| Formula | Case | Method | Remark | Mean of the two in-plane principal stresses (tension taken as positive) [GPa] |
|---|---|---|---|---|
| perovskite SrTiO3 with 4 Ca for Sr in 8 formula units | one quasi-random cell, (110) film at -2% biaxial strain, space group Pm | LDA | not checked against measurements; for one orientation of the dopants | -7.4 |